the reaction Al(hfac)I* → AlI* + hfac* on Al/Cu-terminated η2-CuAl(001) (axes b < c < a), hfac: hexafluoroacetylacetonate | rev-vdW-DF2 (remark: the barrier may be too low, as DFT didn't follow the whole path) | stretched Al-O bond length in the TS geometry (bond breaking): 3.74 Å | magnitude of the imaginary frequency at the transition state in the rigid-slab approximation: 8 cm^-1 | Bader charge on the adsorbate in the transition state (net): -2.14 e | ZPE(TS) − ZPE(reactant state): -0.04 eV
Ga-Zn-O in the amorphous phase (Ga:Zn at. ratio 5:1), Ga atom (with a share of the trapped electrons; neighbours O at 1.78, 1.96 and 2.01 Å; nearest metal Ga at 2.38 Å; 3.2 Å from the defect) at interstitial H (charge -1; as a hydroxyl; nearest metals Ga at 2.4 Å, Ga at 2.5 Å, Ga at 2.9 Å, Ga at 3.0 Å and Ga at 3.2 Å) | LAK ΔSCF on r²SCAN geometries (remark: not checked against measurements; a learned potential made the glass; metals trap two of the electrons; includes a lasting rearrangement of the glass; without the cell's charged background, about 0.2 eV higher per unit of positive charge) | Ga 2p core-level binding energy shift relative to the Ga average in the defect-free film: -0.92 eV
ordered Mg0.125Zn0.875Se (#216), Be_{Mg} center, chemically ordered alloy | r2SCAN meta-GGA | Bader charge on Be for defect charge state q = 0: 1.64 e
SiF3N(CH3)2(ads) → N(CH3)2(ads) + SiF3(ads) on Mo5Si3(110) with Si termination | rev-vdW-DF2 (remark: DFT didn't follow the whole path) | stretched N-Si bond length in the TS geometry (bond breaking): 1.81 Å | magnitude of the imaginary frequency at the transition state in the rigid-slab approximation: 66 cm^-1 | Bader charge on the adsorbate in the transition state (net): -0.13 e | ZPE(TS) − ZPE(reactant state): 0.00 eV